Computed values

Task: estimate the HSE06 hybrid DFT result for In3GaSe3 (Pnnm, No. 58).
Answer: calculated direct band gap 0.76 eV and calculated E_gap with SO coupling 0.75 eV

Q: What does r2SCAN meta-GGA give for a (01-12) slab of MgHfAs2 (P3m1, No. 156)?
A: The E_surf is 0.7 J/m².

Q: What does r2SCAN meta-GGA give for Zr13N15 (C2/m, No. 12)?
A: The density is 6.36 g/cm³, the formation energy ΔEcp relative to the most competing phases is 44 meV/atom, the E_coh per atom is 7.04 eV/atom and the DOS at the Fermi level is 0.18 per eV per atom.

Q: What does r2SCAN meta-GGA give for a (100) slab of TlAgS (Pnma, No. 62)?
A: The E_surf is 0.2 J/m².

Q: What does DFT (PBEsol) give for Sc2Ni2Cu5 (C2/m, No. 12)?
A: The average formation energy E_f for a vacancy set is 1.56 eV.

Task: estimate the r²SCAN+rVV10 result for Bi3NbMoO8Cl4 (P21/m, No. 11).
Answer: calculated band gap 1.1 eV

Task: estimate the r²SCAN+U+rVV10 result for YMoO3 (Pnma, No. 62).
Answer: E_f -3.0 eV/atom

Task: estimate the r2SCAN meta-GGA result for HfTi2SiC2 (P63/mmc, No. 194).
Answer: density 7.00 g/cm³, formation energy ΔEcp relative to the most competing phases 38 meV/atom, E_coh per atom 6.86 eV/atom and DOS at the Fermi level 0.36 per eV per atom

Task: estimate the HSE06 hybrid DFT result for LaAcN2 (R-3m, No. 166).
Answer: calculated direct band gap 0.62 eV and calculated E_gap with SO coupling 0.43 eV

Q: What does r2SCAN meta-GGA give for Sc18Co8Ga4GeSi (P4/mmm, No. 123)?
A: The modulus of elasticity in shear is 49 GPa and the Young modulus is 124 GPa.

Q: What does r2SCAN meta-GGA give for a (103) slab of ThCr2Si2-type LuIr2Si2 (I4/mmm, No. 139)?
A: The E_surf is 1.9 J/m².

Q: What does r2SCAN meta-GGA give for hexagonal perovskite Ba3LaRu2O9?
A: The V/N is 16 Å³ per atom.

Q: What does GW (G₀W₀@HSE06) give for Mg2Cd3ZnO6 (C2/m, No. 12) (start: HSE06)?
A: The calculated band gap is 3.0 eV.

Task: estimate the r²SCAN+rVV10 result for Ga16V2O29 (P321, No. 150).
Answer: net magnetic moment μ 0.0 μ_B/atom

Q: What does r²SCAN+rVV10 give for HgCd2F6 (Immm, No. 71)?
A: The V/N is 13 Å³ per atom.

Task: estimate the r2SCAN meta-GGA result for the (010) surface of IrTa7Nb7ReO40 (Cm).
Answer: E_surf 1.1 J/m²

Task: estimate the r²SCAN+rVV10 result for MoCd8As15 (P1, No. 1).
Answer: largest site-resolved magnetic moment 1.93 μB, magnetisation μ0M 0.00 T and min(E_non-FM) − EFM -6 meV per magnetic atom

Q: What does r2SCAN meta-GGA give for WC-type VN?
A: The density is 6.35 g/cm³, the formation energy ΔEcp relative to the most competing phases is -187 meV/atom, the E_coh per atom is 6.07 eV/atom and the DOS at the Fermi level is 0.10 per eV per atom.
In experiments on VN (NaCl type, Fm-3m), the cohesive energy is 6.395 eV per atom. In experiments on VN (rock-salt (B1), Fm-3m), the density is 6.13 g/cm³ (theoretical density from lattice constant).

Q: What does r2SCAN meta-GGA give for K4Ba(CN2)2S (I4/mmm, No. 139)?
A: The modulus of elasticity in shear is 25 GPa and the Young modulus is 63 GPa.

Task: estimate the r²SCAN+rVV10 result for a (010) slab of Pb2AcBr2F5 (C2/m, No. 12).
Answer: E_surf 0.2 J/m²

Task: estimate the r2SCAN meta-GGA result for Ni2RhAu2Zn3Al (I4mm, No. 107).
Answer: net magnetic moment μ 0.0 μ_B/atom

Task: estimate the HSE06 hybrid DFT result for Fe2SbAs3 (P21, No. 4).
Answer: calculated band gap 0.0 eV

Q: What does r2SCAN meta-GGA give for Mg5Rh2Pd (I4/mmm, No. 139)?
A: The net magnetic moment μ is 0.0 μ_B/atom.

Q: What does r²SCAN+rVV10 give for MnIn23As7TeSe24 (Cm)?
A: The density is 5.30 g/cm³, the formation energy ΔEcp relative to the most competing phases is 26 meV/atom and the E_coh per atom is 3.31 eV/atom.

Q: What does r²SCAN+D4 give for K2BaO2 (R-3m, No. 166)?
A: The E_f is -1.8 eV/atom.

Q: What does r2SCAN meta-GGA give for Mg3Zn2O5 (C2/m)?
A: The incompressibility is 176 GPa.

Q: What does r2SCAN meta-GGA give for Sr2Ta2O7 (P21/c, No. 14)?
A: The incompressibility is 125 GPa.

Task: estimate the r2SCAN meta-GGA result for a neutral O vacancy (V_O) in K3YIr6O19 (R3, No. 146) (O-rich).
Answer: defect formation enthalpy ΔHf -0.1 eV

Q: What does r2SCAN meta-GGA give for a (10-10) slab of LuCuO2 (P63/mmc, No. 194)?
A: The E_surf is 0.9 J/m².

Q: What does r²SCAN+rVV10 give for Cr23RuO72 (Pm, No. 6)?
A: The V/N is 14 Å³ per atom.

Q: What does r2SCAN meta-GGA give for AgCu2O4 (P21)?
A: The calculated band gap is 0.0 eV.

Q: What does r2SCAN meta-GGA give for La2ScTiGe2 (Immm)?
A: The V/N is 25 Å³ per atom.